Calculated properties

Calculations on Ge_Se in wurtzite cadmium(II) selenide with r2SCAN+rVV10 with HSE06 band edges (remark: may be too deep; such peaks were too low in GaN) yield an Eem (radiative e⁻ capture, initial charge +1) of 0.55 eV. Calculations on the gas-phase dissociative ionization e⁻ + Htfac → CF3C(OH)CHC(O)CH2⁺ (rearranged) + H + 2 e⁻ (parent molecule: trifluoroacetylacetone (enol)) with r2SCAN-D4//ωB97X-D3(BJ) yield a thermochemical threshold at 0 K of 12.17 eV. Calculations on bis(cyclopentadienyl)dihydridomolybdenum adsorbed on a full inhibitor layer of acetic acid (bound by AcOH → C2H3O2* + ½ H2; 7.4 per nm²), less one molecule per cell, on bare W(110) (1.48 nm² cell, gas at 10 Pa) with transition-state theory on r2SCAN+rVV10 (remark: not checked against measurements; with estimated vibrations) yield a base-10 logarithm of the equilibrium fractional coverage of the intact adsorbate at 250 °C, without reactions of -9.7. Calculations on a freestanding Ga₂O₃ membrane with (001) faces and 6 cation layers, taken from the β polymorph (C2/m) (indexed on a 12.2 × 3.0 × 5.8 Å cell, 2×1 cell, with 1 × (3 O replaced by 2 N) on each face per 37 Å² cell) with r2SCAN+rVV10 (remark: not checked against measurements) yield a cation layer 1–2 spacing change vs. bulk (layer 1 at surface, avg. of both sides) of -2.4 %, a cation layer 2–3 spacing change vs. bulk (layer 1 at surface, avg. of both sides) of 0.9 % and a cation layer 3–4 spacing change vs. bulk (layer 1 at surface, avg. of both sides) of 0.6 %. Calculations on the etch step (*O)3SiCl + HF(g) → (*O)2SiClF + *OH (HF breaking the Si-O back bond) on amorphous SiO₂ with a surface OH density of 4.1 nm⁻² (Si center with bond distances of 1.61, 1.63 and 1.64 Å to O and 2.01 Å to Cl before reaction, 1.64 Å bond cleaved, 1.45 nm² simulation cell) with r2SCAN+rVV10 (remark: not checked against measurements; one patch of a glass that a learned potential made; one site of one small amorphous model; the surface is metastable, as it has a lower form) yield a ΔE_ads prior to reaction (< 0 when bound) of -0.68 eV, a reaction energy ΔEr (product relative to isolated reactants) of -1.29 eV and a ΔE_rxn (separated reactants → product, best site found) of -1.67 eV. With PBE0-D3(BJ)//ωB97X-D3(BJ), we obtain for the gas-phase dissociative ionization e⁻ + NHiPr → (CH3)2CNH⁺ + H + 2 e⁻ (parent molecule: isopropylaminyl radical) (remark: not checked against measurements) a thermochemical threshold at 0 K of 9.92 eV. With DFT-r2SCAN, we obtain for polar orthorhombic (Pca21) Hf0.5Zr0.5O2 with Ca on 6.25% of the cation sites and W on 6.25% of the cation sites (stress-free, one quasi-random Hf14Zr14Ca2W2O64 cell) (remark: not checked against measurements) an a of 5.271 Å, a b lattice parameter of 5.060 Å and a c-axis lattice constant of 5.089 Å. Calculations on the reaction Mo(PhEt)2 → Mo(PhEt)* + PhEt* (Mo(PhEt)2 = bis(ethylbenzene)molybdenum) at a full inhibitor layer of 3-hexyne (bound by hexyne → C6H9* + ½ H2; 2.8 per nm²), less one molecule per cell, on bare TiN(100) surface (1.78 nm² supercell) with rev-vdW-DF2//r2SCAN+rVV10 (remark: not checked against measurements; a structure isn't fully relaxed; other bonds change too; the inhibitors move aside, over an unknown barrier) yield a reaction energy before product desorption, relative to the separated reactants of -0.58 eV. With RPBE ΔSCF on r2SCAN+rVV10 geometries, we obtain for a surface Ru atom (bonded to O and 9 Ru, and to C of the adsorbate; 1.1 Å below the adsorbate-free surface's top heavy atom; one of 2 alike) beside intact adsorbed 3-hexyne on O(2×2)/Ru(0001) surface with hcp-site O at 1/4 ML coverage (at a coverage of 0.99/nm²) (remark: its lab check passed, but had no case like this) a Ru 3d5/2 binding energy (referenced to the Fermi level, calibrated to one measured line) of 280.10 eV and a ruthenium 3d5/2 core-electron binding energy shift (ΔCEBE) from the same level in the substrate of 0.11 eV. With r2SCAN+rVV10, we obtain for an N atom (bonded to 2 C and Hf; one of 2 alike) of intact adsorbed Hf(NMe2)4 on bare C54-TiSi2(001) (coverage 0.64 per nm²) (remark: the thin slab distorts; the surface is metastable, as it has a lower form) a bonded N–C distance of 1.45 Å, a bonded N–Hf distance of 2.06 Å and a z coordinate relative to the highest non-hydrogen atom of the slab without adsorbate of 3.6 Å. With r2SCAN ΔSCF, we obtain for Taᵢ in monoclinic hafnium(IV) oxide (charge +1, atom: O with 1 Ta at 2.08 Å and 3 Hf at 2.12 to 2.19 Å, 2.1 Å from the defect) (remark: such values missed their lab check) an O 1s BE shift referenced to the same crystallographic site in the pristine host of 0.72 eV, an O 1s core-level shift with respect to the site-averaged pristine bulk value of 0.48 eV, an initial-state contribution to the O 1s core-level shift relative to the same site in the perfect crystal of 0.89 eV and a final-state contribution to the O 1s core-level shift relative to the same site in the perfect crystal of -0.17 eV. With PBEsol + Landauer transport, we obtain for the fcc Cu(111) / Zr-terminated CuAl2-type Zr2Si(110) junction (written bottom/top, 13:3 surface unit cells matched, mismatch strain up to 1.4%, each crystal twisted by 11° from the previous one (close-packed rows)) (remark: the same calculation in r2SCAN missed its lab check on sharp joins of pure metals; an idealized interface) an area-specific resistance of 3.76 fΩ m², a mean probability of electron backscattering into the lower Cu for incidence from that side of 84.5 %, an average electron reflection probability on incidence from the upper Zr₂Si of 45.2 % and an area-normalized Landauer conductance of 0.1726 ×10¹⁵ S/m². With DFT-PBEsol, we obtain for the band of the skeletal bend at Si bonded to three C and O (mixed with the skeletal bend at In bonded to six O; the lower in wavenumber of 2 such; one mode per cell) at the reacting site after the step O-H* + SiMe3(NMe2) → O-SiMe3* + HNMe2 on hydroxylated (111) surface of bixbyite In₂O₃ with a bridging OH density of 3.4 nm⁻² (cell area 1.8 nm²) (remark: such values missed their lab check in r2SCAN+rVV10; the product may have lower forms; less sure, as it couples to atoms that were held) a harmonic frequency of 289 cm-1. With LAK on r2SCAN geometries, we obtain for an O atom (bonded to 3 Ga; 2.79 Å from the defect) at an O vacancy holding one H (charge +1; as H on metal; the missing O was bonded to 1 In and 2 Ga; nearest metals Ga at 1.8 Å, In at 2.1 Å, Ga at 2.8 Å, Ga at 3.2 Å and Ga at 3.2 Å) in amorphous In-Ga-Zn oxide (In:Ga:Zn = 1:3:2) (remark: such values missed their lab check; a learned potential made the glass) a C_Q (e²qQ/h) of ¹⁷O of 4.76 MHz. Calculations on the 6-cation-layer brookite TiO₂(100) slab in vacuum (9.2 × 5.4 × 5.1 Å cell setting, -2% equibiaxial strain, adsorbate-free) with r2SCAN+rVV10 (remark: not checked against measurements) yield an avg. bond length (cation layer no. 1 from the surface, top/bottom avg.) of 1.851 Å, an avg. bond length (cation layer no. 2 from the surface, top/bottom avg.) of 1.931 Å and an avg. bond length (cation layer no. 3 from the surface, top/bottom avg.) of 1.934 Å. Calculations on (10-10)-oriented β-Si₃N₄ with HCl adsorbed on its bare surface to an areal density of 2.3 nm⁻² (1.32 nm² surface cell) with r2SCAN+rVV10 (remark: a rebuilt layer, which a real surface needn't reach) yield a shift of the vacuum level from the unmodified surface, relative to the potential deep in the slab of -0.42 eV. Calculations on Mg_Ga in CuAu-I Ga₀.₅Al₀.₅As (ordered phase of the alloy) with r2SCAN with HSE06 band edges (remark: this method missed its lab check) yield an upper limit of the stable charge-state range of 0.00 e and a minimum stable charge state of -1 e. Calculations on wurtzite AlN with Ge on 12.5% of the cation sites and compensating vacancies on 4.17% of the cation sites (stress-free, one quasi-random Al40Ge6N48 cell, single domain) with DFT-r2SCAN (remark: not checked against measurements) yield an e33 piezoelectric coefficient of 1.41 C m⁻², an e31 piezoelectric coefficient of -0.52 C m⁻², an e15 piezoelectric coefficient of -0.31 C m⁻² and an e31,f piezoelectric coefficient of a substrate-clamped film of -0.90 C m⁻². Calculations on an O atom (neighbours Ga at 1.87 Å (which has 4 O), Zn at 1.98 Å (4 O), In at 2.14 Å (5 O), Ga at 2.20 Å (5 O); 2.88 Å from the defect) at an O vacancy holding one H (charge 0; as H on metal; the missing O was bonded to 3 In; nearest metals In at 2.1 Å, In at 2.1 Å, In at 2.2 Å, Zn at 2.9 Å and Ga at 3.5 Å) in amorphous InGaZnO₄ quenched at 3 K/ps with HSE06 on r2SCAN geometries (remark: a learned potential made the glass; it may ionize in a larger cell; this form is never the stable one in HSE06) yield an integrated s spin density within the atom's PAW sphere of 0.005 electrons and a p-projected spin density integrated over the atomic PAW sphere of 0.026 electrons. Calculations on cluster of 3 Ir atoms on Co(0001) (before reaction with the surface) with r2SCAN+rVV10 (remark: this method missed its lab check; the heaped form may be barely stable, or a saddle) yield an energy of the heaped or upright form less the flat-lying form of 1.89 eV. With HSE06 (partly with r2SCAN force constants) + T-matrix and Boltzmann transport, we obtain for Ni on Mg's site in MgO (Fm-3m) (charge +2, no free-carrier scattering, 1e20 defects/cm³) (remark: the same calculation in r2SCAN missed its lab check on dopants that give free carriers; the defect's scattering is probably a little low) a 300 K lattice thermal conductivity with phonon MFPs boundary-limited to 20 nm of 17.0 W m-1 K-1, a 300 K lattice thermal conductivity with phonon MFPs boundary-limited to 100 nm of 26.8 W m-1 K-1 and a 300 K lattice thermal conductivity with phonon MFPs boundary-limited to 1000 nm of 36.4 W m-1 K-1. With transition-state theory on HSE06-D3(BJ)//r2SCAN+rVV10, we obtain for the reaction Ge-H* + Ge2H6 → Ge-GeH2(GeH3)* + H2 on Si0.5Ge0.5(100)-(2×1), with one H on each dimer atom (1.22 nm² cell, gas at 10 Pa) (remark: r2SCAN+rVV10 missed its lab check on sticking probabilities; a lower path may exist; one random arrangement of the alloy) a log₁₀ of the net reaction rate per surface site (s⁻¹) at 150 °C, side reactions ignored of -16.5, a log₁₀ of the net reaction rate per surface site (s⁻¹) at 250 °C, side reactions ignored of -13.2, a log₁₀ of the net reaction rate per surface site (s⁻¹) at 350 °C, side reactions ignored of -11.0 and a log₁₀ of the net reaction rate per surface site (s⁻¹) at 450 °C, side reactions ignored of -9.3. With r2SCAN ΔSCF on r2SCAN+rVV10 geometries, we obtain for a surface Al atom (bonded to 3 N, and to O of the adsorbate; 0.1 Å below the adsorbate-free surface's top heavy atom) beside intact adsorbed acetylacetone (enol) on bare AlN(10-10) surface (at a coverage of 1.08/nm²) (remark: its lab check passed, but had no case like this; its calibration, in a metal, may not carry over; at best metastable, as a reacted form is lower) an Al 2p3/2 core ionization energy (relative to the vacuum level of the surface with no adsorbate, calibrated using one experimental peak) of 78.08 eV. Calculations on the dissociation of SiClOC(CH₃)(CHC(CH₃)(O))* into acac* and SiCl* on Si-terminated CoSi₂(111) (acac: acetylacetonate) with harmonic transition-state theory on rev-vdW-DF2 (remark: this method missed its lab check on barriers) yield a lg(k_fwd/s⁻¹) at 200 °C of 1.5, a lg(k_fwd/s⁻¹) at 300 °C of 3.6, a lg(k_fwd/s⁻¹) at 400 °C of 5.0 and a log₁₀(k_−1/s⁻¹), reverse step, per site with θ = 1 for each reacting adsorbate, T = 300 °C of 5.6.